DFT results

According to DFT-r2SCAN, an O atom (bonded to 3 In; 3.68 Å from the defect) at an O vacancy with one H 3.4 Å away (charge -1; as H on metal; the missing O was bonded to 3 In and 1 Zn; the metals nearest to the vacant site are In at 1.7 Å, In at 2.0 Å, In at 2.4 Å, In at 2.5 Å and Zn at 3.7 Å) in amorphous oxide of In and Zn in the atomic ratio 5:1 (remark: not checked against measurements; a learned potential made the glass; the structure isn't a minimum in HSE06; it may ionize in a larger cell; metals trap two of the electrons, and in HSE06 such forms are almost never as stable as charge +1; without the cell's charged background, about 0.2 eV higher per unit of positive charge; with the core hole its sign may differ) has an O 1s binding energy shift in the initial-state approximation, relative to the O mean in the pristine film of -0.36 eV and a defect-induced initial-state shift in the O 1s binding energy of the same atom of 0.04 eV. According to DFT-r2SCAN, an O atom (bonded to 1 Ga and 2 Zn; 1.67 Å from the defect) at interstitial H (charge -1; as a hydroxyl; nearest metals Zn at 2.3 Å, Zn at 2.4 Å, In at 2.5 Å, Zn at 2.7 Å and Ga at 2.8 Å) in amorphous In-Ga-Zn oxide (In:Ga:Zn = 5:1:3) (remark: not checked against measurements; a learned potential made the glass; the structure isn't a minimum in HSE06; it may ionize in a larger cell; metals trap two of the electrons, and in HSE06 such forms are almost never as stable as charge +1; includes a lasting rearrangement of the glass; without the cell's charged background, about 0.2 eV higher per unit of positive charge; with the core hole its sign may differ) has an O 1s binding energy shift in the initial-state approximation, relative to the O mean in the pristine film of 0.13 eV and a defect-induced initial-state shift in the O 1s binding energy of the same atom of -0.32 eV. According to DFT-r2SCAN, an O atom (bonded to 2 Ga and 1 Zn; to 1 In, 2 Ga and 1 Zn without the defect; 1.81 Å from the defect) at interstitial H (charge -1; as a hydroxyl; nearest metals Ga at 2.5 Å, Ga at 2.6 Å, Ga at 2.6 Å, In at 2.8 Å and In at 2.8 Å) in amorphous In-Ga-Zn oxide (In:Ga:Zn = 3:2:1) (remark: not checked against measurements; a learned potential made the glass; it may ionize in a larger cell; metals trap two of the electrons, and in HSE06 such forms are almost never as stable as charge +1; includes a lasting rearrangement of the glass; without the cell's charged background, about 0.2 eV higher per unit of positive charge; with the core hole its sign may differ) has an O 1s binding energy shift in the initial-state approximation, relative to the O mean in the pristine film of 0.20 eV and a defect-induced initial-state shift in the O 1s binding energy of the same atom of 0.11 eV. According to DFT-r2SCAN, an O vacancy (charge 0) in amorphous Ga-Zn oxide (Ga:Zn = 1:1) (remark: not checked against measurements; a learned potential made the glass; with the core hole its sign may differ; some sites include a lasting rearrangement of the glass) has a site-averaged initial-state chemical shift of the O 1s binding energy (mean for neighbouring O atoms up to 4 Å from the defect, relative to their own defect-free values, 32 defect sites) of -0.03 eV, an initial-state O 1s BE shift (avg. over O within 4 Å of the defect vs. same atoms without it, min. of 32 sites) of -0.19 eV, an initial-state O 1s binding energy shift (averaged over O atoms within 4 Å of the defect, relative to the same atoms in the defect-free structure, maximum of 32 sites) of 0.12 eV and a 1σ spread of the initial-state O 1s core-level shift over 32 defect sites, each averaged over all O within 4 Å of the defect, referenced to the same atoms without the defect of 0.08 eV. At the DFT-r2SCAN level, an O atom (bonded to 1 In, 1 Ga and 1 Zn; 3.33 Å from the defect) at an O vacancy holding one H (charge +1; as H on metal; the missing O was bonded to 1 In and 2 Ga; nearest metals Ga at 2.1 Å, In at 2.5 Å, Ga at 2.6 Å, Ga at 3.2 Å and Ga at 3.4 Å) in amorphous oxide with a metal composition of In:Ga:Zn = 1:4:1 (remark: not checked against measurements; a learned potential made the glass; without the cell's charged background, about 0.2 eV higher per unit of positive charge; with the core hole its sign may differ) shows an O 1s binding energy shift in the initial-state approximation, relative to the O mean in the pristine film of -0.36 eV and a defect-induced initial-state shift in the O 1s binding energy of the same atom of 0.07 eV. At the DFT-r2SCAN level, an O atom (bonded to 3 Ga; 3.15 Å from the defect) at an O vacancy (charge +2; the missing O was bonded to 1 In and 2 Ga; nearest metals In at 2.3 Å, Ga at 2.5 Å, Ga at 2.9 Å, Ga at 3.1 Å and Ga at 3.3 Å) in amorphous oxide of In and Ga in the atomic ratio 1:5 (remark: not checked against measurements; a learned potential made the glass; includes a lasting rearrangement of the glass; without the cell's charged background, about 0.2 eV higher per unit of positive charge; with the core hole its sign may differ) shows an O 1s binding energy shift in the initial-state approximation, relative to the O mean in the pristine film of 0.32 eV and a defect-induced initial-state shift in the O 1s binding energy of the same atom of -0.20 eV. According to DFT-r2SCAN, an O atom (bonded to 2 In and 1 Ga; 2.72 Å from the defect) at an O vacancy with one H 2.8 Å away (charge -1; as H on metal; the missing O was bonded to 3 In and 1 Ga; the metals nearest to the vacant site are Ga at 1.4 Å, In at 2.0 Å, In at 2.5 Å, In at 3.6 Å and Ga at 3.9 Å) in amorphous oxide with a metal composition of In:Ga:Zn = 3:1:1 (remark: not checked against measurements; a learned potential made the glass; metals trap two of the electrons, and in HSE06 such forms are almost never as stable as charge +1; without the cell's charged background, about 0.2 eV higher per unit of positive charge; with the core hole its sign may differ) has an O 1s binding energy shift in the initial-state approximation, relative to the O mean in the pristine film of -0.15 eV and a defect-induced initial-state shift in the O 1s binding energy of the same atom of -0.10 eV. At the DFT-r2SCAN level, an O atom (bonded to 2 In and 1 Ga; 3.15 Å from the defect) at an O vacancy (charge +2; the missing O was bonded to 1 In and 2 Ga; nearest metals Ga at 2.0 Å, In at 2.6 Å, Zn at 2.8 Å, Ga at 2.8 Å and Ga at 3.2 Å) in amorphous InGaZnO4 of low density (5.24 g/cm³) (remark: not checked against measurements; a learned potential made the glass; includes a lasting rearrangement of the glass; without the cell's charged background, about 0.2 eV higher per unit of positive charge; with the core hole its sign may differ) shows an O 1s binding energy shift in the initial-state approximation, relative to the O mean in the pristine film of -0.33 eV and a defect-induced initial-state shift in the O 1s binding energy of the same atom of -0.01 eV. At the DFT-r2SCAN level, an O atom (bonded to 3 In and 1 Ga; 3.51 Å from the defect) at interstitial H (charge -1; as a hydroxyl; nearest metals Zn at 2.5 Å, Ga at 2.5 Å, Ga at 2.6 Å, Zn at 2.9 Å and Ga at 3.1 Å) in amorphous In-Ga-Zn oxide (In:Ga:Zn = 1:2:1) (remark: not checked against measurements; a learned potential made the glass; it may ionize in a larger cell; metals trap two of the electrons, and in HSE06 such forms are almost never as stable as charge +1; includes a lasting rearrangement of the glass; without the cell's charged background, about 0.2 eV higher per unit of positive charge; with the core hole its sign may differ) shows an O 1s binding energy shift in the initial-state approximation, relative to the O mean in the pristine film of -0.19 eV and a defect-induced initial-state shift in the O 1s binding energy of the same atom of -0.20 eV. According to DFT-r2SCAN, an O atom (bonded to 2 Ga and 2 Zn; 3.06 Å from the defect) at an O vacancy holding two H (charge +2; as one H on metal and a hydroxyl; the missing O was bonded to 4 Zn; nearest metals Zn at 1.8 Å, Zn at 1.9 Å, Zn at 2.1 Å, Zn at 2.4 Å and Zn at 3.4 Å) in amorphous oxide of Ga and Zn in the atomic ratio 1:2 (remark: not checked against measurements; a learned potential made the glass; without the cell's charged background, about 0.2 eV higher per unit of positive charge; with the core hole its sign may differ) has an O 1s binding energy shift in the initial-state approximation, relative to the O mean in the pristine film of 0.09 eV and a defect-induced initial-state shift in the O 1s binding energy of the same atom of 0.07 eV. According to DFT-r2SCAN, an O atom (of a hydroxyl; neighbours In at 2.17 Å (which has 5 O), Zn at 2.18 Å (5 O), In at 2.36 Å (5 O); H at 0.985 Å; 0.98 Å from the defect) at interstitial H (charge -1; as a hydroxyl; nearest metals Zn at 2.5 Å, Zn at 2.5 Å, In at 2.6 Å, In at 2.9 Å and In at 3.1 Å) in amorphous oxide of In and Zn in the atomic ratio 1:1 (remark: not checked against measurements; a learned potential made the glass; it may ionize in a larger cell; metals trap two of the electrons, and in HSE06 such forms are almost never as stable as charge +1; includes a lasting rearrangement of the glass; without the cell's charged background, about 0.2 eV higher per unit of positive charge; with the core hole its sign may differ) has an O 1s binding energy shift in the initial-state approximation, relative to the O mean in the pristine film of 0.91 eV and a defect-induced initial-state shift in the O 1s binding energy of the same atom of 0.78 eV. At the DFT-r2SCAN level, an O atom (bonded to 2 In and 1 Ga; 2.36 Å from the defect) at an O vacancy (charge +2; the missing O was bonded to 2 In and 1 Ga; nearest metals Ga at 2.0 Å, In at 2.1 Å, In at 2.5 Å, In at 3.0 Å and In at 3.2 Å) in amorphous oxide of In and Ga in the atomic ratio 1:2 (remark: not checked against measurements; a learned potential made the glass; without the cell's charged background, about 0.2 eV higher per unit of positive charge; with the core hole its sign may differ) shows an O 1s binding energy shift in the initial-state approximation, relative to the O mean in the pristine film of -0.33 eV and a defect-induced initial-state shift in the O 1s binding energy of the same atom of 0.58 eV. According to DFT-r2SCAN, an O atom (bonded to 3 In; 3.05 Å from the defect) at an O vacancy (charge 0; the missing O was bonded to 3 In and 1 Ga; nearest metals Ga at 1.7 Å, In at 1.9 Å, In at 2.4 Å, In at 2.9 Å and In at 3.5 Å) in amorphous oxide with a metal composition of In:Ga:Zn = 10:1:1 (remark: not checked against measurements; a learned potential made the glass; with the core hole its sign may differ) has an O 1s binding energy shift in the initial-state approximation, relative to the O mean in the pristine film of 0.15 eV and a defect-induced initial-state shift in the O 1s binding energy of the same atom of 0.07 eV. At the DFT-r2SCAN level, an O atom (bonded to 1 In, 1 Ga and 2 Zn; 2.99 Å from the defect) at an O vacancy (charge 0; the missing O was bonded to 1 In and 2 Zn; nearest metals Zn at 1.7 Å, Zn at 1.8 Å, In at 1.8 Å, In at 3.2 Å and Ga at 3.5 Å) in amorphous In-Ga-Zn oxide (In:Ga:Zn = 3:1:2) (remark: not checked against measurements; a learned potential made the glass; with the core hole its sign may differ) shows an O 1s binding energy shift in the initial-state approximation, relative to the O mean in the pristine film of 0.53 eV and a defect-induced initial-state shift in the O 1s binding energy of the same atom of 0.14 eV. According to DFT-r2SCAN, an O atom (bonded to 2 In and 1 Ga; 3.42 Å from the defect) at an O vacancy (charge 0; the missing O was bonded to 3 Ga; nearest metals Ga at 1.4 Å, Ga at 1.9 Å, Ga at 2.3 Å, In at 3.4 Å and Ga at 3.7 Å) in amorphous oxide of In and Ga in the atomic ratio 1:1 (remark: not checked against measurements; a learned potential made the glass; with the core hole its sign may differ) has an O 1s binding energy shift in the initial-state approximation, relative to the O mean in the pristine film of 0.37 eV and a defect-induced initial-state shift in the O 1s binding energy of the same atom of 0.02 eV. According to DFT-r2SCAN, an O atom (bonded to 1 In and 3 Zn; 3.68 Å from the defect) at an O vacancy (charge +2; the missing O was bonded to 1 In and 3 Zn; nearest metals Zn at 2.1 Å, Zn at 2.1 Å, In at 2.5 Å, Zn at 2.8 Å and In at 3.3 Å) in amorphous In-Zn oxide (In:Zn = 1:3) (remark: not checked against measurements; a learned potential made the glass; without the cell's charged background, about 0.2 eV higher per unit of positive charge; with the core hole its sign may differ) has an O 1s binding energy shift in the initial-state approximation, relative to the O mean in the pristine film of 0.07 eV and a defect-induced initial-state shift in the O 1s binding energy of the same atom of 0.07 eV. At the DFT-r2SCAN level, an O atom (of a hydroxyl; neighbours Ga at 1.93 Å (which has 4 O), Ga at 1.95 Å (4 O); H at 0.973 Å; 0.97 Å from the defect) at an O vacancy with two H 3.4 and 5.8 Å away (charge +2; as one H on metal and a hydroxyl; the missing O was bonded to 2 Ga and 1 Zn; the metals nearest to the vacant site are Ga at 1.7 Å, Ga at 2.0 Å, Zn at 2.2 Å, Ga at 3.3 Å and Zn at 3.4 Å) in amorphous oxide of Ga and Zn in the atomic ratio 2:1 (remark: not checked against measurements; a learned potential made the glass; includes a lasting rearrangement of the glass; without the cell's charged background, about 0.2 eV higher per unit of positive charge; with the core hole its sign may differ) shows an O 1s binding energy shift in the initial-state approximation, relative to the O mean in the pristine film of 1.49 eV and a defect-induced initial-state shift in the O 1s binding energy of the same atom of 1.19 eV. According to DFT-r2SCAN, an O atom (bonded to 3 In; to 4 In without the defect; 2.61 Å from the defect) at an O vacancy (charge +2; the missing O was bonded to 2 In and 1 Zn; nearest metals Zn at 1.5 Å, In at 2.1 Å, Zn at 2.7 Å, In at 2.9 Å and Zn at 3.1 Å) in amorphous oxide of In and Zn in the atomic ratio 2:1 (remark: not checked against measurements; a learned potential made the glass; without the cell's charged background, about 0.2 eV higher per unit of positive charge; with the core hole its sign may differ) has an O 1s binding energy shift in the initial-state approximation, relative to the O mean in the pristine film of 0.02 eV and a defect-induced initial-state shift in the O 1s binding energy of the same atom of 0.03 eV. According to DFT-r2SCAN, an O atom (bonded to 2 In and 2 Ga; 3.62 Å from the defect) at an O vacancy holding one H (charge +1; as H on metal; the missing O was bonded to 3 In; nearest metals In at 2.1 Å, In at 2.3 Å, In at 2.5 Å, Zn at 3.4 Å and In at 3.5 Å) in amorphous oxide with a metal composition of In:Ga:Zn = 5:1:6 (remark: not checked against measurements; a learned potential made the glass; without the cell's charged background, about 0.2 eV higher per unit of positive charge; with the core hole its sign may differ) has an O 1s binding energy shift in the initial-state approximation, relative to the O mean in the pristine film of 0.90 eV and a defect-induced initial-state shift in the O 1s binding energy of the same atom of -0.03 eV. At the DFT-r2SCAN level, an O atom (bonded to 4 In; 3.67 Å from the defect) at an O vacancy (charge 0; the missing O was bonded to 1 In and 2 Zn; nearest metals Zn at 1.2 Å, In at 1.8 Å, Zn at 2.5 Å, Zn at 3.3 Å and Zn at 3.3 Å) in amorphous oxide with a metal composition of In:Ga:Zn = 2:1:3 (remark: not checked against measurements; a learned potential made the glass; with the core hole its sign may differ) shows an O 1s binding energy shift in the initial-state approximation, relative to the O mean in the pristine film of -0.09 eV and a defect-induced initial-state shift in the O 1s binding energy of the same atom of 0.15 eV. According to DFT-r2SCAN, an O atom (bonded to 3 Ga; 2.92 Å from the defect) at an O vacancy holding one H (charge -1; as H on metal; the missing O was bonded to 3 Ga; nearest metals Ga at 1.6 Å, Ga at 1.9 Å, Ga at 2.1 Å, Ga at 3.2 Å and Ga at 3.4 Å) in amorphous Ga2O3 (remark: not checked against measurements; a learned potential made the glass; metals trap two of the electrons; without the cell's charged background, about 0.2 eV higher per unit of positive charge; with the core hole its sign may differ) has an O 1s binding energy shift in the initial-state approximation, relative to the O mean in the pristine film of -0.04 eV and a defect-induced initial-state shift in the O 1s binding energy of the same atom of -0.15 eV. At the DFT-r2SCAN level, an O atom (bonded to 1 Ga and 3 Zn; 3.65 Å from the defect) at interstitial H (charge +1; as a hydroxyl; nearest metals Zn at 2.2 Å, Zn at 2.4 Å, Ga at 2.4 Å, In at 2.7 Å and Zn at 2.8 Å) in amorphous oxide with a metal composition of In:Ga:Zn = 1:3:6 (remark: not checked against measurements; a learned potential made the glass; without the cell's charged background, about 0.2 eV higher per unit of positive charge; with the core hole its sign may differ) shows an O 1s binding energy shift in the initial-state approximation, relative to the O mean in the pristine film of 0.58 eV and a defect-induced initial-state shift in the O 1s binding energy of the same atom of 0.52 eV. At the DFT-r2SCAN level, an O atom (bonded to 3 Ga; 3.26 Å from the defect) at interstitial H (charge -1; as a hydroxyl; nearest metals Ga at 2.4 Å, Ga at 2.6 Å, Zn at 2.6 Å, Ga at 2.7 Å and Zn at 2.9 Å) in amorphous oxide of Ga and Zn in the atomic ratio 5:1 (remark: not checked against measurements; a learned potential made the glass; metals trap two of the electrons; includes a lasting rearrangement of the glass; without the cell's charged background, about 0.2 eV higher per unit of positive charge; with the core hole its sign may differ) shows an O 1s binding energy shift in the initial-state approximation, relative to the O mean in the pristine film of -0.17 eV and a defect-induced initial-state shift in the O 1s binding energy of the same atom of 0.11 eV. According to DFT-r2SCAN, an O atom (bonded to 2 In, 1 Ga and 1 Zn; 2.94 Å from the defect) at an O vacancy (charge +2; the missing O was bonded to 2 In, 1 Ga and 1 Zn; nearest metals In at 2.1 Å, Ga at 2.4 Å, In at 2.7 Å, Zn at 2.7 Å and In at 3.5 Å) in amorphous In-Ga-Zn oxide (In:Ga:Zn = 2:1:1) (remark: not checked against measurements; a learned potential made the glass; without the cell's charged background, about 0.2 eV higher per unit of positive charge; with the core hole its sign may differ) has an O 1s binding energy shift in the initial-state approximation, relative to the O mean in the pristine film of 0.67 eV and a defect-induced initial-state shift in the O 1s binding energy of the same atom of 0.28 eV. At the DFT-r2SCAN level, an O atom (bonded to 1 In, 1 Ga and 2 Zn; 3.16 Å from the defect) at an O vacancy (charge +2; the missing O was bonded to 2 In and 1 Ga; nearest metals Ga at 2.0 Å, In at 2.2 Å, In at 2.5 Å, Ga at 3.3 Å and Zn at 3.6 Å) in amorphous In-Ga-Zn oxide (In:Ga:Zn = 2:1:2) (remark: not checked against measurements; a learned potential made the glass; includes a lasting rearrangement of the glass; without the cell's charged background, about 0.2 eV higher per unit of positive charge; with the core hole its sign may differ) shows an O 1s binding energy shift in the initial-state approximation, relative to the O mean in the pristine film of 0.34 eV and a defect-induced initial-state shift in the O 1s binding energy of the same atom of -0.14 eV. According to DFT-r2SCAN, an O atom (bonded to 4 In; 3.99 Å from the defect) at an O vacancy holding one H (charge +1; as H on metal; the missing O was bonded to 4 In; nearest metals In at 2.2 Å, In at 2.4 Å, In at 2.6 Å, In at 2.7 Å and Ga at 2.9 Å) in amorphous oxide of In and Ga in the atomic ratio 3:1 (remark: not checked against measurements; a learned potential made the glass; without the cell's charged background, about 0.2 eV higher per unit of positive charge; with the core hole its sign may differ) has an O 1s binding energy shift in the initial-state approximation, relative to the O mean in the pristine film of -0.43 eV and a defect-induced initial-state shift in the O 1s binding energy of the same atom of -0.04 eV. At the DFT-r2SCAN level, an O atom (bonded to 2 In, 1 Ga and 1 Zn; 3.89 Å from the defect) at an O vacancy (charge +2; the missing O was bonded to 2 In, 1 Ga and 1 Zn; nearest metals Zn at 2.2 Å, Ga at 2.3 Å, In at 2.5 Å, In at 2.5 Å and Ga at 3.2 Å) in amorphous oxide with a metal composition of In:Ga:Zn = 4:1:1 (remark: not checked against measurements; a learned potential made the glass; includes a lasting rearrangement of the glass; without the cell's charged background, about 0.2 eV higher per unit of positive charge; with the core hole its sign may differ) shows an O 1s binding energy shift in the initial-state approximation, relative to the O mean in the pristine film of 0.57 eV and a defect-induced initial-state shift in the O 1s binding energy of the same atom of -0.07 eV. At the DFT-r2SCAN level, an O atom (bonded to 2 In, 1 Ga and 1 Zn; 3.40 Å from the defect) at an O vacancy (charge 0; the missing O was bonded to 2 In and 2 Ga; nearest metals Ga at 1.6 Å, In at 1.8 Å, In at 2.5 Å, Ga at 2.8 Å and Zn at 2.9 Å) in amorphous oxide with a metal composition of In:Ga:Zn = 2:3:1 (remark: not checked against measurements; a learned potential made the glass; with the core hole its sign may differ) shows an O 1s binding energy shift in the initial-state approximation, relative to the O mean in the pristine film of 0.33 eV and a defect-induced initial-state shift in the O 1s binding energy of the same atom of 0.50 eV. At the DFT-r2SCAN level, an O atom (bonded to 3 Zn; 2.68 Å from the defect) at interstitial H (charge -1; as H on metal; nearest metals Zn at 1.7 Å, Ga at 1.8 Å, Zn at 2.2 Å, Zn at 3.0 Å and Zn at 3.1 Å) in amorphous Ga-Zn oxide (Ga:Zn = 1:5) (remark: not checked against measurements; a learned potential made the glass; usually not the lowest form at this charge; without the cell's charged background, about 0.2 eV higher per unit of positive charge; with the core hole its sign may differ) shows an O 1s binding energy shift in the initial-state approximation, relative to the O mean in the pristine film of -0.59 eV and a defect-induced initial-state shift in the O 1s binding energy of the same atom of -0.19 eV. At the DFT-r2SCAN level, an O atom (of a hydroxyl; neighbours In at 2.17 Å (which has 6 O), In at 2.18 Å (6 O), Zn at 2.19 Å (4 O); H at 0.970 Å; 0.97 Å from the defect) at an O vacancy holding two H (charge +2; as one H on metal and a hydroxyl; the missing O was bonded to 1 In and 3 Zn; nearest metals Zn at 1.7 Å, In at 1.9 Å, Zn at 2.2 Å, Zn at 2.7 Å and In at 3.3 Å) in amorphous oxide of In and Zn in the atomic ratio 1:2 (remark: not checked against measurements; a learned potential made the glass; without the cell's charged background, about 0.2 eV higher per unit of positive charge; with the core hole its sign may differ) shows an O 1s binding energy shift in the initial-state approximation, relative to the O mean in the pristine film of 1.12 eV and a defect-induced initial-state shift in the O 1s binding energy of the same atom of 1.83 eV. At the DFT-r2SCAN level, an O atom (bonded to 1 Ga and 2 Zn; 3.20 Å from the defect) at an O vacancy holding one H (charge +1; as H on metal; the missing O was bonded to 1 Ga and 2 Zn; nearest metals Ga at 1.9 Å, Zn at 1.9 Å, Zn at 2.5 Å, Ga at 3.3 Å and Zn at 3.4 Å) in amorphous In-Ga-Zn oxide (In:Ga:Zn = 1:1:2) (remark: not checked against measurements; a learned potential made the glass; without the cell's charged background, about 0.2 eV higher per unit of positive charge; with the core hole its sign may differ) shows an O 1s binding energy shift in the initial-state approximation, relative to the O mean in the pristine film of -0.10 eV and a defect-induced initial-state shift in the O 1s binding energy of the same atom of 0.11 eV. According to DFT-r2SCAN, an O atom (bonded to 3 Ga; 2.38 Å from the defect) at interstitial H (charge -1; as H on metal; nearest metals Ga at 1.8 Å, In at 1.9 Å, Ga at 2.5 Å, Ga at 2.9 Å and Ga at 3.1 Å) in amorphous oxide of In and Ga in the atomic ratio 2:1 (remark: not checked against measurements; a learned potential made the glass; usually not the lowest form at this charge; without the cell's charged background, about 0.2 eV higher per unit of positive charge; with the core hole its sign may differ) has an O 1s binding energy shift in the initial-state approximation, relative to the O mean in the pristine film of 0.56 eV and a defect-induced initial-state shift in the O 1s binding energy of the same atom of -0.11 eV.